## rhombohedral Na2TiTeO6 (#146)
r2SCAN+rVV10 results
crystallographic density D_x: 4.33 g/cm³
energy above the convex hull of competing phases: -41 meV/atom
cohesive energy per atom: 4.85 eV atom⁻¹

## orthorhombic ScCuAl intermetallic (#38)
DFT-r2SCAN results
calculated VBM–CBM gap: 0.00 eV

## tetragonal CuPN2 (#122)
B3LYP results
calculated VBM–CBM gap: 3.93 eV

## hexagonal ScAlCO (#186)
r2SCAN+rVV10 results
formation energy per atom: -1.96 eV atom⁻¹

## tetragonal AgIn2SbTe2 (#119)
r2SCAN+rVV10 results
formation energy per atom: -0.28 eV atom⁻¹

## tetragonal SmPdGa3 intermetallic (#119)
r2SCAN+rVV10 results
{001} Wulff area fraction: 0.2 %

## orthorhombic HfSnO4 (hafnium tin oxide) (#65)
DFT-r2SCAN results
calculated hydrostatic band-gap deformation potential (∂E_g/∂ ln V): -7.89 eV
pressure coefficient of the energy gap (dE_g/dp): 37.0 meV per GPa
calculated volume deformation potential of the minimum direct band gap: -7.89 eV

## orthorhombic ZnZr6N4 (zinc zirconium nitride) (#63)
revTPSS results
volume: 14.2 A^3/atom

## antiperovskite Mn3SnN
DFT-r2SCAN results
lowest antisite pair formation energy: 2.95 eV

## hexagonal LaNi2Zn3 intermetallic (#191)
DFT-r2SCAN results
mean formation energy of a set of vacancies: 1.33 eV

## monoclinic Zr3TiSn4O12 (zirconium titanium tin oxide) (#6)
DFT-r2SCAN results
net magnetization: 0.00 Bohr magnetons per atom

## alacranite (As8S9) (P2/c), Si on As's site
the study of a defect (r2SCAN+rVV10, along one configuration coordinate) results
FWHM of the defect emission band at room temperature: 0.40 eV
Huang–Rhys parameter S of the defect center: 15.3

## monoclinic Sc2Ti2O7 (scandium titanium oxide) (#12)
the study of doping limits (r2SCAN, against HSE06's band edges) results
p-type Fermi-level pinning energy above the valence-band maximum: 2.16 eV

## Na4Ge2Te5 (P-1)
DFT-r2SCAN results
formation energy per atom: -0.72 eV atom⁻¹

## rhombohedral V3MoO6 (vanadium molybdenum oxide) (#146)
r2SCAN+U results
crystallographic density D_x: 5.40 g/cm³
energy above the convex hull of competing phases: 13 meV/atom

## monoclinic Zn3Al24O40 (zinc aluminum oxide) (#8)
DFT-r2SCAN results
elongation of the Wulff polyhedron: 1.05
ECS flatness: 1.5
percentage of total facet area from the dominant form in the equilibrium morphology: 39 %
mean surface energy of the equilibrium morphology: 1.305 J m⁻²
formation energy E_f of 5 nm NPs: -2.946 eV atom⁻¹